Computed values

r2SCAN meta-GGA predicts that CdZnS2 (I-42d) has a ΔE<sub>f</sub> of -0.91 eV atom⁻¹.

MACE-MPA-0 (machine-learned potential) predicts that TaLaBa<sub>2</sub>O<sub>6</sub> (No. 148) (ε<sub>biax</sub> = +1.2% in the (10-10) plane) has an elastic strain energy of 1.402 meV/atom and a mean biaxial stress (tension positive) of 1.823 GPa.